DFT results

Formula, Case, Functional, Result
[AsCl2(OH)] species in an aqueous medium, "trigonal-pyramidal shape, multiplicity 1", ωB97M-V/SMD//B3LYP-D4 with no outer waters, q_IAO(As) 1.13 e; average net charge per Cl ligand from IAO population analysis -0.37 e; IAO partial charge of the OH ligand -0.39 e; charge of the most positive hydrogen atom in the intrinsic atomic orbital basis 0.424 e
aqueous [AsO2(HO2)2]⁻, "distorted tetrahedral, singlet, ligand bound by 2 O, protonated at O ×2; ligand, in any protonation state: peroxide", ωB97M-V/SMD//B3LYP-D4 with no outer waters, q_IAO(As) 2.09 e; average HO2 ligand charge (IAO) -0.49 e; mean intrinsic atomic orbital (IAO) charge per oxo group -1.06 e; charge of the most positive hydrogen atom in the intrinsic atomic orbital basis 0.425 e
[As(OH)2(H2O)]⁺ cation in water, "trigonal-pyramidal shape, multiplicity 1", ωB97M-V/SMD//B3LYP-D4 with no outer waters, q_IAO(As) 1.50 e; average IAO charge per hydroxide ligand -0.38 e; OH2 ligand group charge from intrinsic atomic orbital analysis 0.27 e; charge of the most positive hydrogen atom in the intrinsic atomic orbital basis 0.458 e